TiN(100) (clean surface), reaction Mo(PhEt)2 → Mo(PhEt)* + PhEt* (Mo(PhEt)2 = bis(ethylbenzene)molybdenum) at a full inhibitor layer of ethanol (bound by EtOH → C2H5O* + ½ H2; 6.7 per nm²), less one molecule per cell,, 1.78 nm² cell
functional: r2SCAN+rVV10
remark: not checked against measurements; from a constrained structure, not a true saddle
E_TS − E(separated reactants): 2.26 eV
energy barrier with respect to the adsorbed state: 3.16 eV
TS energy on the inhibited surface relative to that on the uninhibited surface, each at its best site: 2.29 eV